When GeIrTa [P-42m] is calculated with PET-OMat-S (machine-learned potential), the energy of formation is -0.38 eV/atom. We ran HSE06+D3 on HfS3 [P21/m] (-1.5% uniaxial strain along [100]) and found that its volume is 20.3 Å³/atom. When Cl₆Cs₂HgPb [Fm-3m] (-1.2% uniaxial strain along [111]) is calculated with r2SCAN, the hole mass (harmonic mean over directions) is 0.485 m_e, the energy relative to the unstrained cell is 0.337 meV/atom and the uniaxial stress, positive in tension is -0.258 GPa. When Cu₆MoO₈ [Pm-3] (-2.4% uniaxial strain along [110]) is calculated with r2SCAN, the density of states within about 0.4 eV of the Fermi level is 0.730 states/eV per atom, the energy relative to the unstrained cell is 0.605 meV/atom and the uniaxial stress, positive in tension is -0.826 GPa. When C₄H₆O₂Se₂ [P-1] is calculated with rVV10, the volume is 11.4 Å³/atom. We ran PBEsol on O₆Ta₂V [P4₂/mnm] (+2% biaxial strain in the (001) plane) (remark: not the ground state) and found that its reflectance at 589 nm is 12.08 %, its refractive index at 589 nm is 1.746, its extinction coefficient at 589 nm is 0.635, its refractive index at 193 nm is 1.997 and its extinction coefficient at 193 nm is 1.409. We ran MACE-MPA-0 (machine-learned potential) on Ga₄Sb₂SnTe [Fmm2] (+2.4% biaxial strain in the (001) plane) and found that its volume is 30.7 Å³/atom. When CoCu₄In₃ [P3m1] is calculated with r2SCAN, the net moment is 0.24 μB/atom. When Pb₃S₃SeZn [Pmmm] is calculated with PET-MAD-S 1.6 (machine-learned potential) (remark: without LO-TO splitting), the top optical phonon is 247 cm-1. We ran PBEsol on BeCaO₂ [I-42d] (+1% biaxial strain in the (001) plane) and found that its calculated smallest direct gap is 4.701 eV. When Rb2K2SnBi2 [R-3m] is calculated with MACE-MPA-0 (machine-learned potential), the lowest optical phonon at the zone centre (negative if imaginary) is -49.61 cm⁻¹. We ran r2SCAN on AlNi₄Ru₃ [Pmmm] (-0.75% biaxial strain in the (001) plane) and found that its density of states within about 0.2 eV of the Fermi level is 1.097 states/eV per atom, its energy relative to the unstrained cell is 1.355 meV/atom and its mean in-plane stress, positive in tension is -2.404 GPa. When Ac2HfN2Te2 [I4/mmm] is calculated with mBEEF, the mean electron mass is 0.33 m_e. When ordered SnSe₁.₂₅S₀.₇₅ [Pm] is calculated with vdW-DF2, the calculated band gap is 0.31 eV. When Ruddlesden-Popper Sr2TiO4 [I4/mmm] (+3% uniaxial strain along [110]) is calculated with GLLB-SC (remark: doubtful), the mean electron mass is 0.80 m_e. When Ge₂I₆Sr [C2/m] is calculated with rev-vdW-DF2 (remark: doubtful: two programs disagree under rev-vdW-DF2), the hole mass (harmonic mean over directions) is 1.103 m_e.